First-principles data

Compound, Symmetry, System, Theory, Calculated band gap [eV], experiment
CsLiSnBr4Cl2, C2, (001)-plane biaxial strain: -3%, DD-RSH-CAM, 5.3, -
LiBiF6 (lithium hexafluorobismuthate), P312, -, r²SCAN, 3.6, -
Ti4N3, Cmmm, -, vdW-DF2, 0.0, -
Ag4Al, C2/m, -, HSE06, 0.0, -
Ti2ZnAl3, R-3m, -, HISS, 0.0, -
Mg3SnS2Te2, P3m1, under 6 GPa pressure, LC-ωPBE+SOC, 4.8, -
Ti2Cu3Ga, P4/mmm, -, PBEsol, 0.0, -
W3VC4, Amm2, -, HSE06, 0.0, -
MnTaGaC, P-3m1, -, HSE06, 0.0, -
RuIn3, P42/mnm, -, HSE06, 0.5, -
CaMg2S3, Immm, -, r²SCAN, 3.5, -
Cs2Pb2O3, R-3m, -, HSE06, 2.1, -
Sr2Ta2O7 (strontium pyrotantalate), Cmcm, under 10 GPa pressure, r²SCAN, 3.4, Sr2Ta2O7 (Cmcm) at ambient pressure: band gap 4.6 eV (powder)
Al2Te3, Cc, at 1 GPa, TPSSh, 2.1, Al2Te3 (phase not stated) at ambient pressure: band gap 2.4 eV
Ba2HfZrO6, Fm-3m, under 5 GPa pressure, LDA, 3.3, -
Ba4PBiO, I4mm, -, HSE06, 1.1, -
LaSc2Ga2N5, R-3m, on the lattice of YSc2Ga2N5, DD-r2SCANH, 1.1, -
NbTe2Cl2, C2/m, -, rVV10, 0.0, -
Ca3Sn2PbTe6, C2/m, -, DD-r2SCANH+SOC, 0.2, -
KSnS3, P-1, -, DD-r2SCANH, 3.1, -
stannite copper cadmium tin sulfide, -, under 3 GPa pressure, PBEsol, 0.0, "Cu2CdSnS4 (tetragonal, I-42m) at ambient pressure: band gap 1.4 eV"
Ge2SnS2Se, Cm, -, HSEsol, 0.4, -
chalcopyrite zinc silicon phosphide, -, -, MS-B86bl, 1.6, band gap 2.07 eV (chalcopyrite)
ordered WGe0.5Si1.5, P4/nmm, -, WC, 0.0, -